Calculated properties

## HfVN2 [#187]
MS2 results
DOS within ~0.2 eV of EF: 0.462 states/eV per atom

## NiCdPb8 [#21]
LDA results
DOS within ~0.2 eV of EF: 0.533 states/eV per atom